First-principles data

We ran HSE06 on Ga on Sn's site next to Nb on Sn's site in rutile SnO2 in P42/mnm (charge +1, spin 1/2, about Cs symmetry, nucleus: Sn with 6 O at 2.05 to 2.09 Å, 4.72 Å from the atom with the most spin, mean of 2 alike) (remark: the isotropic part lacks core polarization) and found that its smallest-magnitude principal value of the ¹¹⁹Sn hyperfine tensor is 17.4 MHz, its principal ¹¹⁹Sn hyperfine coupling constant of intermediate magnitude is 20.6 MHz and its A(¹¹⁹Sn) principal value (largest in magnitude) is 20.7 MHz.